Within r²SCAN, Li7NaO4 (R-3m, no. 166) is found to have a calculated energy band gap of 3.12 eV.
RbSr2CmSn12O16 (P3, no. 143) was studied in r²SCAN, where its calculated energy band gap equals 2.11 eV.
Within r²SCAN, Sc3ON2 (P63/mmc, no. 194) is found to have a calculated energy band gap of 0.00 eV.
Mo2SiTeSe3S2 (P21/c, no. 14) was studied in r²SCAN, where its calculated energy band gap equals 0.78 eV.
Within r²SCAN0, Y3SrSi8CN13 (P3, no. 143) is found to have a calculated energy band gap of 5.22 eV.
Within DD-r²SCANH with spin-orbit coupling, GaCd5Li7Ge3O16 (P1, no. 1) is found to have a calculated energy band gap of 4.68 eV.
RbSc2B2O2 (P-6m2) was studied in r²SCAN, where its calculated energy band gap equals 0.00 eV.
HfMgO3 (R3c, no. 161) was studied in HSE, where its calculated energy band gap equals 6.92 eV.